| crystal | system | functional | remark | adsorption energy of the intact molecule, negative when bound [eV] |
|---|---|---|---|---|
| amorphous SiO$_2$ with 4.1 OH/nm² | tricarbonyl(cycloheptatriene)molybdenum adsorbed on a full inhibitor layer of bis(dimethylamino)dimethylsilane (bound by SiMe2(NMe2)2 + H* → SiC4H12N* + C2H7N; 2.1 per nm²), less one molecule per cell,, 1.45 nm² periodic slab model | ωB97M-V//r2SCAN+rVV10 | not checked against measurements; one patch of a glass that a learned potential made; the reference layer relaxed to a lower form; the slab has a lower form | -0.89 |